{"compound": "Mn2Cd2N", "space_group": "No. 65", "method": "DFT-PBE", "cell parameter a [Å]": 5.452, "b lattice parameter [Å]": 5.610, "c-axis lattice parameter [Å]": 5.078, "D_calc [g cm⁻³]": 7.456, "⟨dNN⟩ [Å]": 2.226}
{"compound": "VNbC2", "space_group": "No. 187", "method": "PET-OMat-S (machine-learned potential)", "atomic volume [Å³ per atom]": 10}